We ran DFT-PBEsol on Au5Co in Cmmm (in the unit cell of CoPt5) and found that its spin polarisation near the Fermi level is -67.46 %, its largest spin moment on one atom is 1.441 μB, its magnetocrystalline anisotropy (positive for an easy axis) is -0.132 meV/atom, its magnetocrystalline anisotropy per volume (positive for an easy axis) is -1.472 MJ/m³ and its orbital moment of the most magnetic element is 0.038 μB.

We ran DFT-PBEsol on CoFe2LuC in P4/mmm and found that its spin polarisation near the Fermi level is -44.69 % and its largest spin moment on one atom is 0.880 μB.

We ran DFT-r2SCAN on Pt5Dy2Si2 in P4/mmm and found that its spin polarisation near the Fermi level is -67.21 % and its largest spin moment on one atom is 4.918 μB.

We ran DFT-HSE06 on MnWP2 in P63/mmc (remark: doubtful) and found that its spin polarisation near the Fermi level is 8.33 %.

When Sc2MnCdC in P4/mmm (on the lattice of Sc2MnAuC) is calculated with HSE03, the spin polarisation near the Fermi level is 15.52 % and the largest spin moment on one atom is 3.184 μB.

We ran DFT-r2SCAN on Sm3LaN4 in Pm-3m (uniaxially strained by -1.2% along [110]) and found that its spin polarisation near the Fermi level is 99.75 %, its largest spin moment on one atom is 5.063 μB, its energy relative to the unstrained cell is 1.544 meV/atom and its uniaxial stress, positive in tension is -2.501 GPa.

When CrNb4CN4 in I4mm is calculated with DFT-PBEsol, the spin polarisation near the Fermi level is 3.37 %.

When infinite-layer CoCaO2 in P4/mmm (under 4 GPa) is calculated with DFT-r2SCAN, the spin polarisation near the Fermi level is -80.20 % and the largest spin moment on one atom is 2.003 μB.

When Ba2CoPO6 in Fm-3m (on the lattice of Sr2CoPO6) is calculated with DFT-r2SCAN, the spin polarisation near the Fermi level is -100 % and the largest spin moment on one atom is 2.901 μB.

We ran DFT-PBEsol on IrRbCsCl4Br2 in I-4m2 (biaxially strained by +3.6% in the (001) plane) and found that its spin polarisation near the Fermi level is -61.85 %, its largest spin moment on one atom is 0.516 μB, its energy relative to the unstrained cell is 3.668 meV/atom and its mean in-plane stress, positive in tension is 0.529 GPa.

When VO2 in Cmcm is calculated with mBEEF (remark: doubtful: the result may owe much to the strain of another method's geometry), the spin polarisation near the Fermi level is 99.99 %.

When Rb2CsRuF6 in Fm-3m is calculated with MN15-L, the spin polarisation near the Fermi level is -100 % and the largest spin moment on one atom is 0.877 μB.

When Cu3CrLa2P4 in P-4m2 (in the unit cell of La2CrIr3P4) is calculated with rMGGAC, the spin polarisation near the Fermi level is -5.86 % and the largest spin moment on one atom is 3.860 μB.

We ran DFT-r2SCAN on TiCuF6 in P-31c and found that its spin polarisation near the Fermi level is -100 % and its largest spin moment on one atom is 0.822 μB.

When CoMgLi2N2 in R3m is calculated with DFT-PBEsol (remark: not the ground state; doubtful), the spin polarisation near the Fermi level is -22.48 %.

When Mn3Cr5Fe3Si5 in R3m (+1.5% biaxial strain in the (0001) plane) is calculated with DFT-r2SCAN (remark: doubtful), the spin polarisation near the Fermi level is 23.01 %, the largest spin moment on one atom is 3.064 μB, the energy relative to the unstrained cell is 41.43 meV/atom and the mean in-plane stress, positive in tension is 1.139 GPa.

When SnCrSrPbO6 in F-43m (in the unit cell of BaSrCrSnO6) is calculated with GAM, the spin polarisation near the Fermi level is 100 % and the largest spin moment on one atom is 2.320 μB.

When ZrTi2PbO6 in Fm-3m (under 8 GPa) is calculated with DFT-r2SCAN, the spin polarisation near the Fermi level is 53.64 %.

We ran DFT (LDA) on Y2Ni3MnGe4 in P-4m2 (remark: doubtful) and found that its spin polarisation near the Fermi level is 11.30 %.

When Ti5Co6Nb in Cmmm (under 4 GPa) is calculated with DFT-PBEsol, the spin polarisation near the Fermi level is 6.85 % and the largest spin moment on one atom is 0.721 μB.

We ran SCAN+rVV10 on NiAgPd2Au2 in P3m1 (remark: doubtful) and found that its spin polarisation near the Fermi level is -72.78 %.

We ran SCAN+rVV10 on Ba2FeO5 in I4mm (spins parallel) and found that its spin polarisation near the Fermi level is 47.87 % and its largest spin moment on one atom is 1.927 μB.

When AgNi in Pmma (ferromagnetic (010) planes stacked antiferromagnetically) is calculated with DFT-PBEsol, the spin polarisation near the Fermi level is -35.86 % and the energy relative to the ferromagnetic start is 0.94 meV per Ni atom.

We ran DFT-r2SCAN on CoYF6 in R-3 (in the unit cell of InCoF6) and found that its spin polarisation near the Fermi level is -100 % and its largest spin moment on one atom is 3.246 μB.

We ran BEEF-vdW on NiCoCl6 in P-31m and found that its spin polarisation near the Fermi level is 61.64 % and its largest spin moment on one atom is 0.793 μB.

When Mn2AgSnSe4 in I-42m is calculated with DFT-r2SCAN (remark: doubtful: the cells may be in different spin or electronic states, so their differences needn't come from the stated change), the spin polarisation near the Fermi level is -0.33 %.

We ran DFT-r2SCAN on Rb2CuNiCl6 in P-3m1 (+2% biaxial strain in the (0001) plane, other dimensions held) (remark: doubtful) and found that its spin polarisation near the Fermi level is -100 %.

When NiMoNb2 in Fm-3m (in the unit cell of Nb2MoRu) is calculated with DFT-HSE06, the spin polarisation near the Fermi level is 3.76 % and the largest spin moment on one atom is 1.160 μB.

We ran DFT-PBEsol on WCo3 in P4/mmm and found that its spin polarisation near the Fermi level is -40.08 % and its largest spin moment on one atom is 1.778 μB.

As measured, unstrained Fe0.25Ni0.75 (Pm-3m) has an ordered moment of 3.1 μB (single crystal, for Fe, 300 K, atomically ordered, neutron scattering). We ran DFT-PBEsol on FeNi3 in Pmmn (biaxially strained by -3% in the (001) plane, cell otherwise fixed) and found that its spin polarisation near the Fermi level is -57.41 %, its largest spin moment on one atom is 2.614 μB, its energy relative to the unstrained cell is 33.61 meV/atom and its mean in-plane stress, positive in tension is -18.70 GPa.

When V2CoNiSi2 in P-4m2 (+1% biaxial strain in the (001) plane, other dimensions held) is calculated with DFT-PBEsol (remark: doubtful), the spin polarisation near the Fermi level is 33.25 %.

We ran DFT-r2SCAN on TaCoSe5 in Cmcm (on the lattice of TaCoTe5) and found that its spin polarisation near the Fermi level is -45.28 % and its largest spin moment on one atom is 1.762 μB.